Au3Ba (R-3m, rhombohedral) / r²SCAN+SOC / heat of formation: -0.60 eV atom⁻¹
TiNbCoSi2 (I-4m2) / hybrid DFT (HSE06) / computed band gap: 0.00 eV
Hf3TaN (Pm-3m) / DFT (PBEsol) / bulk modulus: 182 GPa
ZrTeSe4 (C2/m) / PET-OMat-S+D3(BJ) (machine-learned potential) / bulk modulus: 36 GPa
Al3CHf6N2 (C2/m, monoclinic) / DFT (r2SCAN) (remark: doubtful) / alloy formation enthalpy from the R-3m parent compounds Hf2AlN and Hf2AlC: -22.21 meV per atom
Sr2CaSbBrCl2 (P4/mmm) / PET-OMAD-S (machine-learned potential) / elastic modulus C44: 12.02 GPa / frequency of the highest optical mode at Γ in the computed cell: 242.7 cm^-1 / ν_H: 0.255 / polycrystalline longitudinal sound velocity: 4.002 km/s / transverse sound velocity v_t of the polycrystalline aggregate: 2.294 km/s / Debye temperature Θ_D from the average sound velocity: 235.4 K
CoMnRhTi3 (I4/mmm, tetragonal) / PBEsol+SOC / total magnetic moment per atom: 0.11 Bohr magnetons per atom
Cu4Pt (I4/m, tetragonal) / DFT (r2SCAN) / DOS near E_F (about ±0.4 eV): 0.342 states/eV per atom
AsMgP7Sr4 (Cm, monoclinic) / DFT (PBEsol) (remark: doubtful) / orientationally averaged effective hole mass (harmonic average): 0.812 m₀
rhodium aluminide (RhAl) (P4mm, tetragonal) / mBEEF / DOS near E_F (about ±0.2 eV): 0.518 states/eV per atom
NbS8SnWZr (P-1, triclinic) / DFT (r2SCAN) / heat of formation: -0.99 eV atom⁻¹
CaCoCu2 (R3m) / DFT (r2SCAN) / volume: 18.3 Å³ per atom
LiPbRhTi (F-43m, cubic), uniaxially strained by +1% along [001] / GLLB-SC / computed band gap: 1.37 eV
BaAg2AlSn (Imm2) / DFT (PBEsol) / bulk modulus: 57 GPa
O4Ra3Sr (Cmmm, orthorhombic) / DFT (r2SCAN) / orientationally averaged effective hole mass (harmonic average): 0.892 m₀
Ir5Pt3 (P4/mmm, tetragonal) / hybrid DFT (HSE06) / volume: 14.4 Å³ per atom